When ScTi2N3 (scandium titanium nitride) (I4/mmm) is calculated with PBEsol, the resistivity at 300 K of a square wire 8 nm wide is 29.9 μΩ cm.
When Mn4RhS8 (manganese rhodium sulfide) (R3m) (temperature: 300) is calculated with r²SCAN, the share of the heat-carrying phonons' scattering that is by four-phonon collisions at 300 K by the Boltzmann equation in r2SCAN is 2.8 % and the free path beyond which half of the heat is carried at 300 K by the Boltzmann equation in r2SCAN is 56.9 nm.